Calculated properties

Crystal, Symmetry, Functional, Electric field gradient (EFG) Vzz at technetium nuclei [×10²¹ V/m²], ηQ(Tc), Size of the Tc NMR quadrupolar coupling CQ [MHz], Highest Tc NQR frequency [MHz]
UTcC2, Pnma, r2SCAN, 8.86, 0.64, 27.6, 4.45